formula, case, theory, remark, quadrupole coupling C_Q of ⁷¹Ga [MHz], field-gradient asymmetry η
amorphous GaZnO_x (Ga/Zn = 2/1), "Ga atom (bonded to 5 O; 2.46 Å from the defect) at interstitial H (charge +1; as a hydroxyl; nearest metals Ga at 2.3 Å, Ga at 2.5 Å, Ga at 2.5 Å, Ga at 2.7 Å and Zn at 2.8 Å)", r2SCAN, such values missed their lab check; a learned potential made the glass; includes a lasting rearrangement of the glass, 14.0, 0.59
amorphous GaZnO_x (Ga/Zn = 5/1), "Ga atom (bonded to 4 O; 2.11 Å from the defect) at an O vacancy holding one H (charge +1; as H on metal; the missing O was bonded to 3 Ga; nearest metals Ga at 1.8 Å, Ga at 2.1 Å, Ga at 2.9 Å, Ga at 3.1 Å and Ga at 3.7 Å)", r2SCAN, such values missed their lab check; a learned potential made the glass; includes a lasting rearrangement of the glass, 31.6, 0.61